Computed values

With r2SCANh, we obtain for Cs2MgCdAu2Te4 (No. 21) a volume per atom of 37.0 Å³ per atom.